formula & system & theory & remark & result \\
\hline
Ga₂O₃ in the amorphous state & Ga atom (bonded to 4 O; 3.13 Å from the defect) at an O vacancy holding one H (charge -1; as H on metal; the missing O was bonded to 3 Ga; nearest metals Ga at 1.3 Å, Ga at 1.8 Å, Ga at 2.5 Å, Ga at 3.0 Å and Ga at 3.1 Å) & r²SCAN & not checked against measurements; a learned potential made the glass; metals trap two of the electrons, and in HSE06 such forms are almost never as stable as charge +1; without the cell's charged background, about 0.2 eV higher per unit of positive charge; with the core hole its sign may differ & Ga 1s BE shift (initial state only) vs. mean Ga BE of the defect-free film -0.06 eV; change in the atom's initial-state Ga 1s binding energy on introducing the defect -0.34 eV \\
a-InGaZnO₄ (cooling rate 3 K/ps) & Ga atom (bonded to 5 O; 3.41 Å from the defect) at interstitial H (charge -1; as H on metal; nearest metals Zn at 1.6 Å, Zn at 1.8 Å, Ga at 2.8 Å, Ga at 3.0 Å and In at 3.1 Å) & r²SCAN & not checked against measurements; a learned potential made the glass; usually not the lowest form at this charge; without the cell's charged background, about 0.2 eV higher per unit of positive charge; with the core hole its sign may differ & Ga 1s BE shift (initial state only) vs. mean Ga BE of the defect-free film 0.07 eV; change in the atom's initial-state Ga 1s binding energy on introducing the defect -0.01 eV \\
amorphous In-Ga-Zn-O (In:Ga:Zn = 5:1:6) & Ga atom (neighbours O at 1.89, 1.92, 1.92, 1.98 and 1.99 Å; nearest metal Ga at 3.03 Å), defect-free quenched configuration #3 & r²SCAN & not checked against measurements; a learned potential made the glass & Ga 1s BE shift (initial state only) vs. mean Ga BE of the defect-free film 0.05 eV \\
amorphous InGaO_x (In/Ga = 1/5) & Ga atom (neighbours O at 1.88, 1.93, 2.00 and 2.16 Å; H at 1.55 Å; nearest metal Ga at 2.83 Å; 1.55 Å from the defect) at an O vacancy holding two H (charge +2; as one H on metal and a hydroxyl; the missing O was bonded to 3 Ga; nearest metals Ga at 2.0 Å, Ga at 2.2 Å, Ga at 2.6 Å, Ga at 3.2 Å and Ga at 3.4 Å) & r²SCAN & not checked against measurements; a learned potential made the glass; without the cell's charged background, about 0.2 eV higher per unit of positive charge; with the core hole its sign may differ & Ga 1s BE shift (initial state only) vs. mean Ga BE of the defect-free film 0.02 eV; change in the atom's initial-state Ga 1s binding energy on introducing the defect 0.09 eV \\
amorphous In-Ga oxide (In:Ga = 1:2) & Ga atom (bonded to 4 O and 1 H; to 5 O without the defect; 1.82 Å from the defect) at an O vacancy holding one H (charge +1; as H on metal; the missing O was bonded to 4 Ga; nearest metals Ga at 1.8 Å, Ga at 2.0 Å, Ga at 2.2 Å, Ga at 2.2 Å and Ga at 3.3 Å) & r²SCAN & not checked against measurements; a learned potential made the glass; without the cell's charged background, about 0.2 eV higher per unit of positive charge; with the core hole its sign may differ & Ga 1s BE shift (initial state only) vs. mean Ga BE of the defect-free film 0.48 eV; change in the atom's initial-state Ga 1s binding energy on introducing the defect 0.42 eV \\
amorphous GaZnO_x (Ga/Zn = 5/1) & Ga atom (bonded to 4 O; 3.75 Å from the defect) at an O vacancy holding two H (charge +2; as one H on metal and a hydroxyl; the missing O was bonded to 3 Ga; nearest metals Ga at 1.8 Å, Ga at 1.9 Å, Ga at 2.2 Å, Ga at 3.4 Å and Ga at 3.7 Å) & r²SCAN & not checked against measurements; a learned potential made the glass; without the cell's charged background, about 0.2 eV higher per unit of positive charge; with the core hole its sign may differ & Ga 1s BE shift (initial state only) vs. mean Ga BE of the defect-free film 0.51 eV; change in the atom's initial-state Ga 1s binding energy on introducing the defect 0.17 eV \\
amorphous In-Ga-Zn-O (In:Ga:Zn = 1:3:2) & Ga atom (bonded to 5 O; 3.97 Å from the defect) at interstitial H (charge +1; as a hydroxyl; nearest metals Zn at 2.4 Å, Zn at 2.5 Å, Ga at 2.6 Å, Zn at 2.7 Å and In at 2.7 Å) & r²SCAN & not checked against measurements; a learned potential made the glass; without the cell's charged background, about 0.2 eV higher per unit of positive charge; with the core hole its sign may differ & Ga 1s BE shift (initial state only) vs. mean Ga BE of the defect-free film 0.11 eV; change in the atom's initial-state Ga 1s binding energy on introducing the defect 0.01 eV \\
amorphous InGaO_x (In/Ga = 3/1) & Ga atom (bonded to 4 O; 3.94 Å from the defect) at an O vacancy holding one H (charge +1; as H on metal; the missing O was bonded to 4 In; nearest metals In at 2.0 Å, In at 2.4 Å, In at 2.5 Å, In at 2.6 Å and In at 3.2 Å) & r²SCAN & not checked against measurements; a learned potential made the glass; without the cell's charged background, about 0.2 eV higher per unit of positive charge; with the core hole its sign may differ & Ga 1s BE shift (initial state only) vs. mean Ga BE of the defect-free film -0.09 eV; change in the atom's initial-state Ga 1s binding energy on introducing the defect 0.00 eV \\
amorphous InGaO_x (In/Ga = 1/1) & Ga atom (bonded to 4 O; 3.75 Å from the defect) at interstitial H (charge +1; as a hydroxyl; nearest metals Ga at 2.4 Å, In at 2.6 Å, In at 2.6 Å, In at 2.9 Å and In at 3.2 Å) & r²SCAN & not checked against measurements; a learned potential made the glass; without the cell's charged background, about 0.2 eV higher per unit of positive charge; with the core hole its sign may differ & Ga 1s BE shift (initial state only) vs. mean Ga BE of the defect-free film 0.05 eV; change in the atom's initial-state Ga 1s binding energy on introducing the defect 0.02 eV \\
amorphous In-Ga-Zn-O (In:Ga:Zn = 1:2:1) & Ga atom (bonded to 4 O; 3.76 Å from the defect) at an O vacancy holding two H (charge 0; as two H on metals; the missing O was bonded to 3 In; nearest metals In at 2.1 Å, In at 2.1 Å, In at 2.1 Å, Ga at 3.2 Å and Zn at 3.7 Å) & r²SCAN & not checked against measurements; a learned potential made the glass; with the core hole its sign may differ & Ga 1s BE shift (initial state only) vs. mean Ga BE of the defect-free film -0.32 eV; change in the atom's initial-state Ga 1s binding energy on introducing the defect 0.14 eV \\